compound; space group; system; theory; remark; result
HfFeRhIn; P4/nmm; -; r2SCAN meta-GGA; -; "density 12.00 g/cm³; mean distance to the nearest neighbour 2.704 Å"
B₄CrFe; P6/mmm; -; HSE06 hybrid DFT; doubtful: it relaxed to a cell whose proportions differ from the given one's by over 8%; "density of states within about 0.4 eV of the Fermi level 0.194 states/eV per atom; spin polarisation near the Fermi level -5.57 %; largest spin moment on one atom 3.455 μB"
CCr₂PtW; P4/mmm; -; HISS; -; volume 13 Å³ per atom
C₁₄H₁₂N₂Se₄; P-1; under an applied pressure of 2 GPa; rVV10; -; volume 11 Å³ per atom
As₂Ba₃Sb; P-62m; -3.6% (10-10) biaxial strain, out-of-plane dimension fixed; GW (G0W0@r2SCAN); -; theoretical band gap 1.0 eV
GaMnNb; P6₃/mmc; -; DFT-LDA; -; bulk modulus 184 GPa
TaOF2; P4/mmm; -; HSE06 hybrid DFT; doubtful: it includes the strain energy of another functional's geometry; formation energy -2.8 eV per atom
AuCa₂MgN; P4/mmm; -; SOGGA; -; "density of states within about 0.2 eV of the Fermi level 0.527 states/eV per atom; shear modulus (Hill average) 37.32 GPa; Young's modulus (Hill average) 94.51 GPa; elastic constant C11 128.9 GPa; elastic constant C12 25.68 GPa; elastic constant C13 41.36 GPa"